DFT results

Crystal; Space group; System; Method; Remark; Result
cubic yttrium oxide; -; O-H pair (O_i–H_i), charge -1, C1 symmetry, atom: the defect's H, with 1 O and 3 Y as neighbours; r2SCAN meta-GGA; -; "on-site IFC along the stiffest principal axis (rest of the lattice fixed) 26.5 eV/Å²; middle eigenvalue of the on-site force-constant matrix with all other atoms held fixed 10.4 eV/Å²; smallest eigenvalue of the on-site force-constant matrix with all other atoms held fixed 1.89 eV/Å²; H − D isotopic difference in harmonic zero-point vibrational energy (ZPVE) 90 meV"
hexagonal La2O3; P-3m1; N on O's site next to N on O's site, charge +3, at a 4-fold site of O, C2h symmetry, atom: one of the defect's two N, with 1 N and 4 La as neighbours; r2SCAN meta-GGA; -; "on-site IFC along the stiffest principal axis (rest of the lattice fixed) 92.0 eV/Å²; middle eigenvalue of the on-site force-constant matrix with all other atoms held fixed 7.87 eV/Å²; smallest eigenvalue of the on-site force-constant matrix with all other atoms held fixed 2.17 eV/Å²"
sapphire (alumina); -; Si-C pair (SiAl–CO), charge +1, C1 symmetry, atom: the defect's Si, with 5 O and 1 C as neighbours; r2SCAN meta-GGA; -; "on-site IFC along the stiffest principal axis (rest of the lattice fixed) 41.1 eV/Å²; middle eigenvalue of the on-site force-constant matrix with all other atoms held fixed 22.9 eV/Å²; smallest eigenvalue of the on-site force-constant matrix with all other atoms held fixed 20.0 eV/Å²"
gallium nitride; -; Be-Zn pair (Be_i–Zn_Ga), charge +1, Cs symmetry, atom: the defect's Be, with 3 N, 1 Zn and 3 Ga as neighbours; r2SCAN meta-GGA; -; "on-site IFC along the stiffest principal axis (rest of the lattice fixed) 20.4 eV/Å²; middle eigenvalue of the on-site force-constant matrix with all other atoms held fixed 14.0 eV/Å²; smallest eigenvalue of the on-site force-constant matrix with all other atoms held fixed 7.78 eV/Å²"
germanium; -; H-S pair (H_i–S_Ge), at the measured lattice, charge +1, C3v symmetry, atom: the defect's S, with 1 H and 3 Ge as neighbours; r2SCAN meta-GGA; the cell may be too small; "on-site IFC along the stiffest principal axis (rest of the lattice fixed) 8.73 eV/Å²; middle eigenvalue of the on-site force-constant matrix with all other atoms held fixed 8.73 eV/Å²; smallest eigenvalue of the on-site force-constant matrix with all other atoms held fixed 3.02 eV/Å²"
h-BN; P63/mmc; Be on B's site next to C on B's site, at the measured lattice, charge -1, Cs symmetry, atom: the defect's C, with 3 N as neighbours; r2SCAN meta-GGA; -; "on-site IFC along the stiffest principal axis (rest of the lattice fixed) 62.4 eV/Å²; middle eigenvalue of the on-site force-constant matrix with all other atoms held fixed 53.0 eV/Å²; smallest eigenvalue of the on-site force-constant matrix with all other atoms held fixed 0.44 eV/Å²"
gallium arsenide; -; Cu-B pair (CuGa–BGa), charge -2, Cs symmetry, atom: the defect's B, with 4 As as neighbours; r2SCAN meta-GGA; -; "on-site IFC along the stiffest principal axis (rest of the lattice fixed) 10.1 eV/Å²; middle eigenvalue of the on-site force-constant matrix with all other atoms held fixed 8.66 eV/Å²; smallest eigenvalue of the on-site force-constant matrix with all other atoms held fixed 8.32 eV/Å²"
bixbyite In2O3; Ia-3; Ge on In's site next to N on O's site, charge +3, C1 symmetry, atom: the defect's N, with 1 O and 1 Ge as neighbours; r2SCAN meta-GGA; -; "on-site IFC along the stiffest principal axis (rest of the lattice fixed) 33.9 eV/Å²; middle eigenvalue of the on-site force-constant matrix with all other atoms held fixed 19.9 eV/Å²; smallest eigenvalue of the on-site force-constant matrix with all other atoms held fixed 3.01 eV/Å²"
4H-silicon carbide; -; Be at the Si position (BeSi), 4H polytype, charge 0, C1 symmetry, atom: the defect's Be, with 4 C as neighbours; r2SCAN meta-GGA; the ground state's spin is unsure; "on-site IFC along the stiffest principal axis (rest of the lattice fixed) 11.1 eV/Å²; middle eigenvalue of the on-site force-constant matrix with all other atoms held fixed 4.39 eV/Å²; smallest eigenvalue of the on-site force-constant matrix with all other atoms held fixed 2.98 eV/Å²"
cubic scandium oxide; Ia-3, No. 206; H-F pair (H_i–F_O), charge -1, C1 symmetry, atom: the defect's H, with 4 Sc and 6 O as neighbours; r2SCAN meta-GGA; -; "on-site IFC along the stiffest principal axis (rest of the lattice fixed) 7.20 eV/Å²; middle eigenvalue of the on-site force-constant matrix with all other atoms held fixed 5.67 eV/Å²; smallest eigenvalue of the on-site force-constant matrix with all other atoms held fixed 2.90 eV/Å²; H − D isotopic difference in harmonic zero-point vibrational energy (ZPVE) 63 meV"
anatase titanium dioxide; I4_1/amd, No. 141; N-F pair (NO–FO), charge 0, Cs symmetry, atom: the defect's N, with 3 Ti as neighbours; r2SCAN meta-GGA; -; "on-site IFC along the stiffest principal axis (rest of the lattice fixed) 29.4 eV/Å²; middle eigenvalue of the on-site force-constant matrix with all other atoms held fixed 18.7 eV/Å²; smallest eigenvalue of the on-site force-constant matrix with all other atoms held fixed 6.49 eV/Å²"
HfSiO4; I41/amd; B on Si's site next to Y on Hf's site, charge 0, Cs symmetry, atom: the defect's B, with 4 O as neighbours; r2SCAN meta-GGA; -; "on-site IFC along the stiffest principal axis (rest of the lattice fixed) 42.4 eV/Å²; middle eigenvalue of the on-site force-constant matrix with all other atoms held fixed 39.1 eV/Å²; smallest eigenvalue of the on-site force-constant matrix with all other atoms held fixed 11.4 eV/Å²"
2H-WS2; P63/mmc; N on S's site, 2H polytype, at the measured lattice, charge 0, C3v symmetry, atom: the defect's N, with 3 W as neighbours; r2SCAN meta-GGA; -; "on-site IFC along the stiffest principal axis (rest of the lattice fixed) 18.1 eV/Å²; middle eigenvalue of the on-site force-constant matrix with all other atoms held fixed 17.8 eV/Å²; smallest eigenvalue of the on-site force-constant matrix with all other atoms held fixed 17.4 eV/Å²"
beta-gallium oxide; -; S-Li pair (SO–LiGa), charge +2, at a 6-fold site of Ga and a 4-fold site of O, C1 but nearly Cs symmetry, atom: the defect's Li, with 4 O, 1 S and 2 Ga as neighbours; r2SCAN meta-GGA; -; "on-site IFC along the stiffest principal axis (rest of the lattice fixed) 10.1 eV/Å²; middle eigenvalue of the on-site force-constant matrix with all other atoms held fixed 7.58 eV/Å²; smallest eigenvalue of the on-site force-constant matrix with all other atoms held fixed 5.65 eV/Å²"
cubic calcium fluoride; -; O-La pair (OF–LaCa), charge 0, C3v symmetry, atom: the defect's O, with 1 La, 3 Ca and 6 F as neighbours; r2SCAN meta-GGA; -; "on-site IFC along the stiffest principal axis (rest of the lattice fixed) 14.9 eV/Å²; middle eigenvalue of the on-site force-constant matrix with all other atoms held fixed 8.22 eV/Å²; smallest eigenvalue of the on-site force-constant matrix with all other atoms held fixed 8.21 eV/Å²"
rhombohedral lanthanum aluminate; -; H-Mg pair (H_i–Mg_Al), charge -2, C1 symmetry, atom: the defect's H, with 2 La, 4 O and 1 Mg as neighbours; r2SCAN meta-GGA; may depend on the cell's size and k-points; "on-site IFC along the stiffest principal axis (rest of the lattice fixed) 12.5 eV/Å²; middle eigenvalue of the on-site force-constant matrix with all other atoms held fixed 4.78 eV/Å²; smallest eigenvalue of the on-site force-constant matrix with all other atoms held fixed 4.29 eV/Å²; H − D isotopic difference in harmonic zero-point vibrational energy (ZPVE) 72 meV"
zinc-blende CdTe; F-43m; Ag on Cd's site next to P on Te's site, charge +2, Cs symmetry, atom: the defect's P, with 1 Ag and 2 Te as neighbours; r2SCAN meta-GGA; the structure may be metastable in r2SCAN; "on-site IFC along the stiffest principal axis (rest of the lattice fixed) 9.46 eV/Å²; middle eigenvalue of the on-site force-constant matrix with all other atoms held fixed 6.93 eV/Å²; smallest eigenvalue of the on-site force-constant matrix with all other atoms held fixed 5.90 eV/Å²"
MgO; Fm-3m; B on Mg's site next to a vacancy of O, charge +2, Cs symmetry, atom: the defect's B, with 3 O and 3 Mg as neighbours; r2SCAN meta-GGA; -; "on-site IFC along the stiffest principal axis (rest of the lattice fixed) 41.6 eV/Å²; middle eigenvalue of the on-site force-constant matrix with all other atoms held fixed 40.2 eV/Å²; smallest eigenvalue of the on-site force-constant matrix with all other atoms held fixed 16.5 eV/Å²"
silicon; -; N-Al pair (NSi–AlSi), charge -1, Cs symmetry, atom: the defect's N, with 2 Si and 1 Al as neighbours; r2SCAN meta-GGA; -; "on-site IFC along the stiffest principal axis (rest of the lattice fixed) 23.1 eV/Å²; middle eigenvalue of the on-site force-constant matrix with all other atoms held fixed 17.0 eV/Å²; smallest eigenvalue of the on-site force-constant matrix with all other atoms held fixed 4.56 eV/Å²"
zinc-blende ZnSe; F-43m; In on Zn's site next to N on Se's site, charge 0, C3v symmetry, atom: the defect's N, with 3 Zn and 1 In as neighbours; r2SCAN meta-GGA; -; "on-site IFC along the stiffest principal axis (rest of the lattice fixed) 14.4 eV/Å²; middle eigenvalue of the on-site force-constant matrix with all other atoms held fixed 12.6 eV/Å²; smallest eigenvalue of the on-site force-constant matrix with all other atoms held fixed 12.6 eV/Å²"
ferroelectric orthorhombic hafnium oxide; -; O-O pair (O_i–O_i), charge 0, at a 3-fold site of O, C1 symmetry, atom: one of the defect's two O, with 1 O and 3 Hf as neighbours; r2SCAN meta-GGA; -; "on-site IFC along the stiffest principal axis (rest of the lattice fixed) 29.6 eV/Å²; middle eigenvalue of the on-site force-constant matrix with all other atoms held fixed 19.2 eV/Å²; smallest eigenvalue of the on-site force-constant matrix with all other atoms held fixed 4.71 eV/Å²"
zinc-blende SiGe; -; P-P pair (PSi–PGe), an ordered alloy, charge +1, C3v symmetry, atom: the defect's P nearest to Si, with 3 Si and 1 P as neighbours; r2SCAN meta-GGA; -; "on-site IFC along the stiffest principal axis (rest of the lattice fixed) 12.6 eV/Å²; middle eigenvalue of the on-site force-constant matrix with all other atoms held fixed 12.6 eV/Å²; smallest eigenvalue of the on-site force-constant matrix with all other atoms held fixed 5.69 eV/Å²"
zircon-type ZrSiO4; -; H-vacancy pair (H_i–V_O), charge -2, C1 symmetry, atom: the defect's H, with 2 Zr, 1 Si and 1 O as neighbours; r2SCAN meta-GGA; -; "on-site IFC along the stiffest principal axis (rest of the lattice fixed) 10.1 eV/Å²; middle eigenvalue of the on-site force-constant matrix with all other atoms held fixed 3.89 eV/Å²; smallest eigenvalue of the on-site force-constant matrix with all other atoms held fixed 2.88 eV/Å²; H − D isotopic difference in harmonic zero-point vibrational energy (ZPVE) 64 meV"
gallium phosphide; -; H-Te pair (H_i–Te_P), charge 0, C3v symmetry, atom: the defect's H, with 1 Ga as neighbours; r2SCAN meta-GGA; the cell may be too small; "on-site IFC along the stiffest principal axis (rest of the lattice fixed) 10.4 eV/Å²; middle eigenvalue of the on-site force-constant matrix with all other atoms held fixed 2.40 eV/Å²; smallest eigenvalue of the on-site force-constant matrix with all other atoms held fixed 2.40 eV/Å²; H − D isotopic difference in harmonic zero-point vibrational energy (ZPVE) 59 meV"
zinc oxide; -; P at the O position (PO), charge 0, Cs symmetry, atom: the defect's P, with 4 Zn as neighbours; r2SCAN meta-GGA; may depend on the cell's size and k-points; "on-site IFC along the stiffest principal axis (rest of the lattice fixed) 12.5 eV/Å²; middle eigenvalue of the on-site force-constant matrix with all other atoms held fixed 12.1 eV/Å²; smallest eigenvalue of the on-site force-constant matrix with all other atoms held fixed 11.5 eV/Å²"
quartz-type germanium dioxide; -; P at the Ge position (PGe), charge +1, C2 symmetry, atom: the defect's P, with 4 O as neighbours; r2SCAN meta-GGA; -; "on-site IFC along the stiffest principal axis (rest of the lattice fixed) 65.3 eV/Å²; middle eigenvalue of the on-site force-constant matrix with all other atoms held fixed 60.8 eV/Å²; smallest eigenvalue of the on-site force-constant matrix with all other atoms held fixed 58.5 eV/Å²"
rutile SnO2; P42/mnm; F on O's site next to N on O's site, charge 0, C2v symmetry, atom: the defect's F, with 3 Sn as neighbours; r2SCAN meta-GGA; -; "on-site IFC along the stiffest principal axis (rest of the lattice fixed) 13.4 eV/Å²; middle eigenvalue of the on-site force-constant matrix with all other atoms held fixed 5.17 eV/Å²; smallest eigenvalue of the on-site force-constant matrix with all other atoms held fixed 2.67 eV/Å²"